Crystal, Space group, System, Method, Result
AuAlSiTe4, I-4, -, HSE06+D3, volume 28.2 Å³ per atom
KPaO3 (potassium protactinium oxide), No. 167, -, r2SCANh, static relative permittivity 18.5
ordered Mg0.5Cd0.5Sb2, No. 22, "temperature: 300, bands: hse06, carriers: holes, doping: 19", "AMSET without the carriers' screening of phonons (r2SCAN's bands fitted to HSE06's, with spin-orbit coupling)", Seebeck coefficient calculated with AMSET at 300 K and a hole concentration of 10¹⁹ cm⁻³ 329 μV/K
BiNa2SbSe4, No. 14, -, r2SCAN meta-GGA, net magnetization 0.00 μ_B/atom
AuGaSi2Sb4, I-4, -, r2SCAN meta-GGA, ΔE_f 0.03 eV atom⁻¹
GaP (gallium phosphide), -, carriers: holes, "a thermal average over PBEsol's bands (fitted to HSE06's, with spin-orbit coupling)", hole conductivity effective mass (HSE06 bands) 0.490 m₀
Pr23Ru7Tl4 intermetallic, No. 186, -, r2SCAN meta-GGA, B_0 54 GPa
N5OV6 (0001) surface, No. 189, -, DFT (PBEsol), E_surf 4.36 J/m^2
HgO4SiZn, No. 82, -, r2SCAN meta-GGA, electron DOS mass 0.34 m₀; valence-band DOS effective mass 5.41 m₀; minimum directional electron effective mass 0.35 m₀; heaviest principal electron mass 0.36 m₀; absolute CBM offset between spin channels 0.00 eV; minimum splitting between the top two valence bands near the VBM 0.24 eV
NaGaSe2, C2/c, no spin, r2SCAN meta-GGA, ΔE_f -1.01 eV atom⁻¹
BaCu2O4 (barium copper oxide), No. 65, -, r2SCAN+U, calculated density 4.98 g/cc; E_hull (compound itself excluded from the hull) -24 meV atom⁻¹
PdPt2S3, Pmmm, -, HSE06 hybrid DFT, calculated direct band gap 1.27 eV